formula  case  theory  remark  Gibbs energy of the reactant complex relative to the separated reactants (25 °C) [kJ/mol]  Gibbs energy of the first transition state relative to the separated reactants (In-O forms and H transfer, 25 °C) [kJ/mol]  Gibbs energy of the intermediate relative to the separated reactants (with the bond whole and a new group other than water on the metal, 25 °C) [kJ/mol]  Gibbs energy of the second transition state relative to the separated reactants (In-N breaks, 25 °C) [kJ/mol]  Gibbs energy of the product complex relative to the separated reactants (25 °C) [kJ/mol]
aqueous cleavage of the In-N bond of In(OH)2(H2O)-NHIn(OH)2(H2O) (a cluster model of InN) by H2O2 (keeping its O-O bond)  3 further explicit waters, etchant at 1 mol/L, a path on which the metal first binds the new group  ωB97M-V/SMD//B3LYP-D4  this method missed its lab check; includes the metal's uptake of water; the metal may hold too few waters; forms with a further bridge, which can be much lower, were left out  -31.7  0.7  -28.2  35.9  -20.0